Computed values

[PBE+D3(BJ)] 3R-GaSe, two-dimensional crystal, number of layers: 1: cleavage energy Ecl = 0.30 J/m2
[r2SCAN] HfTiO4 (space group Pmc21), neutral Cu interstitial, 24-atom cell (remark: doubtful): total spin magnetic moment of the cell = 1 μB, largest atomic spin magnetic moment = 0.258 μB
[r2SCAN] Pd5CdAs (space group P4/mmm), neutral Pd-on-Cd antisite, 28-atom cell, from the pure elements: formation energy E_f = 1.36 eV
[PBEsol+D3] ilmenite-type MgSiO₃, (0001)-oriented surface, 18.3-Å-thick slab: conduction band minimum below the vacuum level = 0.77 eV